Calculated properties

Mo growth on Mo(321) by thermal ALD, half-cycle A: MoO2Br2, half-cycle B: SiH4, doses: 10 Pa for 2 s then 100 Pa for 10 s, with 5 s purges | a mean-field microkinetic model on optB88-vdW//rev-vdW-DF2 (worse than guessing on published processes) (remark: this model missed its lab check; every site acts as a step edge in the model; some by-products' volatility is assumed; saturation is unsure, as dense layers rebuild the surface; no growth of Mo, with solid SiO2 favoured; that may be false, as this functional puts deposition too far uphill) | net Mo growth per cycle (100 °C) 0.00 atoms/nm² | net Mo growth per cycle (300 °C) 0.00 atoms/nm² | net Mo growth per cycle (400 °C) 0.00 atoms/nm²
amorphous oxide of In and Ga in the atomic ratio 1:5, O atom (bonded to 1 In and 2 Ga at 1.79 to 2.16 Å), non-defective cell, melt-quench realization 1 | HSE06 on r2SCAN geometries (remark: such values missed their lab check; a learned potential made the glass) | quadrupole coupling C_Q of ¹⁷O 5.42 MHz
Si, pair made of carbon at a substitutional site and hydrogen in an interstitial position (C_Si–H_i), charge 0, spin 1/2, about C3v symmetry, nucleus: Si with 4 Si at 2.31 to 2.35 Å, 2.31 Å from the atom with the most spin, mean of 3 alike | PBEsol on HSE06 geometries (remark: the isotropic part lacks core polarization) | isotropic ²⁹Si hyperfine coupling a 8.38 MHz | axial ²⁹Si hyperfine coupling b (A∥ = a + 2b) 0.91 MHz
Ru(0001) precovered with one monolayer of H in threefold fcc hollows, (cyclopentadienyl)tris(dimethylamido)hafnium adsorbed, A = 1.01 nm² per cell | transition-state theory on r2SCAN+rVV10 (remark: not checked against measurements; a lower, reacted state exists; another reaction may be faster) | Arrhenius activation energy of molecular desorption (250 °C) 0.95 eV | log10 of the prefactor of molecular desorption in s⁻¹ (250 °C) 19.2 | log10 of the rate constant of molecular desorption in s⁻¹ (150 °C) 7.8 | log10 of the rate constant of molecular desorption in s⁻¹ (250 °C) 10.0 | log10 of the rate constant of molecular desorption in s⁻¹ (350 °C) 11.4 | log10 of the rate constant of molecular desorption in s⁻¹ (450 °C) 12.4
regular Al-O bonding site near the all-amorphous interface of ZrO2 on Al2O3, 1.0 Å into the amorphous Al2O3 from interface 1, total charge 0, reaction: Al-O + H2 → Al-H + H-O | r2SCAN (remark: one path at one site in one model; not checked against measurements) | energy of the initial state relative to the neutral site alone and H2 in the gas 1.80 eV | energy of the transition state relative to the neutral site alone and H2 in the gas 2.12 eV | energy of the final state relative to the neutral site alone and H2 in the gas 1.85 eV
polar orthorhombic (space group No. 29) Hf0.5Zr0.5O2 co-substituted with Y (6.25% of cation sites) and Ti (3.12% of cation sites) plus compensating O-site vacancies (1.56% of O sites), σ = 0, single SQS configuration, Zr15Hf14Y2TiO63 | r2SCAN+rVV10 (remark: not checked against measurements) | calculated band gap (counting any defect levels) 3.1 eV
amorphous In-Zn oxide (In:Zn = 1:5), O atom (bonded to 4 Zn; 2.38 Å from the defect) at interstitial H (charge +1; as a hydroxyl; nearest metals Zn at 2.3 Å, Zn at 2.4 Å, Zn at 2.4 Å, Zn at 2.5 Å and Zn at 2.9 Å) | r2SCAN (remark: such values missed their lab check; a learned potential made the glass; includes a lasting rearrangement of the glass; the sign means little, as η is near 1) | quadrupole coupling C_Q of ¹⁷O -1.99 MHz | field-gradient asymmetry η 0.97
bare TiN(100), full inhibitor layer of hexanethiol (bound by HexSH → C6H13S* + ½ H2), 1.78 nm² cell, 5.6 molecules per nm² | r2SCAN+rVV10 | diameter of the widest opening once the most weakly held molecule is removed 1.3 Å | fraction of the surface covered by the molecules' van der Waals spheres 1 | diameter of the widest opening 0.0 Å | mean height of the molecules' top atoms above the surface 9.9 Å
low-density a-InGaZnO4 model with ρ = 5.24 g·cm⁻³, 24 Ga atoms, non-defective cell, melt-quench realization 3 | r2SCAN (remark: not checked against measurements; a learned potential made the glass) | mean initial-state Ga 1s binding-energy shift (of the 21 bonded to 4 O, relative to the mean of all) 0.02 eV | mean initial-state Ga 1s binding-energy shift (of the 3 bonded to 5 O, relative to the mean of all) -0.14 eV
α-quartz SiO2 (space group P3221), vanadium (V, which isn't a vacancy) on Si's site | HSE06 (remark: less sure for a partly filled d or f shell; the host's gap may be too narrow; this method missed its lab check) | transition level above valence band (+1/0) 2.87 eV | transition level below conduction band (+1/0) 4.96 eV | transition level above valence band (0/-1) 4.87 eV | transition level below conduction band (0/-1) 2.95 eV
β-Si3N4(0001) with 6.0 × 10¹⁴ cm⁻² OH and 6.0 × 10¹⁴ cm⁻² NH, reaction O-H* + Ru(EtCp)(dmpd) → O-Ru(dmpd)* + EtCpH (Ru(EtCp)(dmpd) = (2,4-dimethylpentadienyl)(ethylcyclopentadienyl)ruthenium), A = 1.50 nm² per cell | r2SCAN+rVV10 (remark: the slab has a lower form) | H-C distance at the transition state (a bond that the reaction forms) 1.12 Å | Ru-O distance at the transition state (a bond that the reaction forms) 2.99 Å | O-H distance at the transition state (a bond that the reaction breaks) 1.91 Å | lower bound on the transition state's imaginary frequency 149 cm-1
deprotonation of [WO(OH)2(H2O)3]²⁺ in water to give [WO2(OH)(H2O)3]⁺ and H⁺ | PBE0-D3(BJ)/SMD//B3LYP-D4 with 12 explicit outer waters (remark: the same calculation in ωB97M-V/SMD missed its lab check; the method's mean absolute error on like measurements is 2.2 log units) | pKa at 25 °C -6.5
WSi2 (space group #139), free-standing [001] nanowire (d = 1.03 nm), modeled as a periodic W16Si32 cell of 48 atoms | PBEsol on rescaled r2SCAN geometries (remark: not checked against measurements) | excess energy over the bulk crystal (0 K) 0.867 eV/atom | excess energy per nominal surface area (0 K) 2.66 J/m²
AlCl3 on 1L h-BN, free-standing, molecularly adsorbed at 0.74 per nm² | rev-vdW-DF2//r2SCAN+rVV10 (remark: not checked against measurements) | adsorption energy (against half a free Al2Cl6 molecule) -0.08 eV
Ge, hydrogen at a substitutional site (H_Ge), charge state -3, off-site H (interstitial–vacancy-like), free-carrier scattering neglected, defect concentration 1×10²⁰ cm⁻³ | r2SCAN + T-matrix and Boltzmann transport (remark: this method missed its lab check on dopants that give free carriers; rough, as its electronic state depends on the k-points; rough, as an atom is too loosely held to be harmonic; sensitive to a small gap between the defect's levels) | reduction of the lattice thermal conductivity at 300 K 65 % | added thermal resistivity at 300 K 31 m K/kW
gas-phase dissociative ionization e⁻ + ZnMe2(NHMe2) → ZnMe(NHMe2) + CH3⁺ + 2 e⁻ | B2GP-PLYP-D3(BJ)//ωB97X-D3(BJ) (remark: not checked against measurements) | thermochemical threshold energy at 0 K 12.88 eV
N dangling bond (backed by two Si) near the interface of Si3N4 on Si(111), depth in a-Si3N4 = 0.8 Å, relative to interface 1 | HISS (remark: one site in one model; shallow levels aren't counted) | stable charge with the Fermi level at the VBM of Si 0.00 e | stable charge with the Fermi level at the CBM of Si -1 e
third intermediate in the aqueous cleavage of the Si-O bond of SiF3-OSi(NH2)3 (a cluster model of silicon oxynitride) by F⁻, 3 further explicit waters, etchant at 1 mol/L, associative path; at this point: adduct | B3LYP-D4/C-PCM | Si-O distance (bond to the leaving group) 1.780 Å
aqueous [MoCl3(H2O)3], octahedral, quartet | ωB97M-V/SMD//B3LYP-D4 with no outer waters | intrinsic atomic orbital charge on Mo 1.22 e | mean intrinsic atomic orbital charge per Cl ligand -0.58 e | mean intrinsic atomic orbital charge per water ligand 0.18 e | intrinsic atomic orbital charge on the most positive H 0.442 e | spin population on Mo 2.82
gas-phase ion-pair formation e⁻ + SiH3(NHMe) → SiH3⁻ + NHMe⁺ (rearranged) + e⁻ | PBE0-D3(BJ)//ωB97X-D3(BJ) (remark: not checked against measurements) | thermochemical threshold energy at 0 K 8.65 eV
vapor-phase ligand metathesis of MoCl4 with SiH2I2 giving MoCl3I and SiH2ClI | transition-state theory with Eckart tunneling on r2SCAN-D4//ωB97X-D3(BJ) (remark: not checked against measurements) | log10 of the rate constant in cm³ molecule⁻¹ s⁻¹ (100 °C, high-pressure limit) -23.8 | log10 of the rate constant in cm³ molecule⁻¹ s⁻¹ (200 °C, high-pressure limit) -21.9 | log10 of the rate constant in cm³ molecule⁻¹ s⁻¹ (300 °C, high-pressure limit) -20.7 | log10 of the rate constant in cm³ molecule⁻¹ s⁻¹ (400 °C, high-pressure limit) -19.8
amorphous oxide of In and Ga in the atomic ratio 1:2, In atom (bonded to 6 O; 3.64 Å from the defect) at interstitial H (charge -1; as H on metal; nearest metals In at 1.8 Å, In at 2.0 Å, Ga at 2.8 Å, In at 3.0 Å and In at 3.6 Å) | r2SCAN (remark: such values missed their lab check, which had only other elements; a learned potential made the glass; usually not the lowest form at this charge; includes a lasting rearrangement of the glass) | quadrupole coupling C_Q of ¹¹⁵In 153 MHz | field-gradient asymmetry η 0.80
glassy Si2N2O, reaction Si-O + HF → Si-F + H-O of one molecule with one Si-O bond, at a typical Si–O–Si linkage of 122°, breaking bond 1.64 Å, target Si bonded to 1 O and 3 N, leaving O to 2 Si | PBE0-D3(BJ) on r2SCAN+rVV10 geometries (remark: the same calculation in r2SCAN+rVV10 missed its lab check on reaction energies; a learned potential made the glass; other bonds change too; the attacked bond doesn't fully break) | reaction energy (from the free gas and the empty glass, negative if favourable) 1.28 eV
rutile TiO2 with 1 Zn for Ti and 1 O vacancy in 8 formula units, lowest arrangement found, stress-free, space group Cm, the ideal rutile cell's axes a ≤ b | LDA (remark: not checked against measurements; undoped rutile TiO2 comes out much too soft; includes local shifts around the defects) | mean polar displacement of Ti along a 0.004 Å | mean polar displacement of Ti along b 0.004 Å | mean polar displacement of Ti along c 0.101 Å
monoclinic Ga2O3, calcium substitutional on gallium (Ca_Ga), Ga(oct) site, q = -1, N_def = 1×10²⁶ m⁻³, no scattering by free electrons or holes, cell edges a > c > b | HSE06 (partly with r2SCAN force constants) + T-matrix and Boltzmann transport (remark: the same calculation in r2SCAN missed its lab check on dopants that give free carriers; the defect's scattering is probably a little low) | lattice thermal conductivity at 300 K (along a) 11.3 W/(m K) | lattice thermal conductivity at 300 K (along b) 17.9 W/(m K) | lattice thermal conductivity at 300 K (perpendicular to a and b) 15.2 W/(m K)
m-phase Hf0.5Zr0.5O2 (P21/c) with a germanium content of 6.25% of all cations, σ = 0, single SQS configuration, Hf15Zr15Ge2O64 | PBEsol (remark: not checked against measurements) | mean optical permittivity 5.11
cassiterite (SnO2), arsenic substitutional on oxygen (As_O) | r2SCAN | distance from the As atom to its nearest neighbour, O (charge +5) 1.78 Å | displacement of the As atom from the lattice site (charge +5) 1.53 Å | distance from the As atom to its nearest neighbour, O (charge +3) 1.83 Å | displacement of the As atom from the lattice site (charge +3) 1.28 Å | distance from the As atom to its nearest neighbour, O (charge +1) 1.92 Å | displacement of the As atom from the lattice site (charge +1) 0.86 Å
Al7BN8 (space group #8), hafnium substitutional on boron (Hf_B), alloy with ordered site occupancies | DD-RSH-CAM (remark: a lower state may be missing; a further charge may be stable; this method missed its lab check) | highest stable charge 1 e
the 180° domain wall on (11-20) in wurtzite SiC, the armchair inversion boundary, at -2% biaxial strain across the polar axis | PBEsol (remark: not checked against measurements) | wall energy 604.2 mJ/m² | barrier for the whole wall to move one step 606.8 mJ/m² | change in polarization across the wall 400.1 μC/cm²
interstitial O segregated to the RuAl(110)/WC-structured TaN(0001) interface with Ta termination of the TaN, solute coverage 1 atom per 1.51 nm², 6:10 coincidence cell, 24.7° rotation, TaN strained 1.6% and -0.5% | RPBE (remark: the same calculation in r2SCAN missed its lab check; an idealized interface, with no sites tried inside the TaN; the conductor would break within itself first) | Rice-Wang change in the work of separation per solute atom (negative if embrittling) (solute on the TaN fracture surface) -3.07 eV
tetragonal P42/nmc phase of HfO2 with Sc on 6.25% of the cation sublattice, 1.56% of O sites vacant for charge compensation and a further 3.12% vacant without compensation, σ = 0, single SQS configuration, Hf30Sc2O61 | HSE06 on r2SCAN+rVV10 geometries (remark: the same calculation in r2SCAN+rVV10 missed its lab check; the tetragonal cell is distorted, and is tetragonal only on average) | energy relative to the polar Pca21 phase 35.2 meV per formula unit
gaseous Si(OMe)3(O2CH), name: (formato)trimethoxysilane | PBE0-D3(BJ)//ωB97X-D3(BJ) (remark: not checked against measurements) | vertical ionization energy 10.08 eV | adiabatic ionization energy 9.41 eV